Simulation summary

When the reactant complex of the gas-phase abstraction RuH2(PF3)4 + CH3 → RuH(PF3)4 + CH4 (doublet) is calculated with ωB97X-D3(BJ), the Ru-H distance (bond that the reaction breaks) is 1.63 Å, the Ru-H Mayer bond order (bond that the reaction breaks) is 0.77, the C-H distance (bond that the reaction forms) is 2.64 Å and the C-H Mayer bond order (bond that the reaction forms) is 0.02.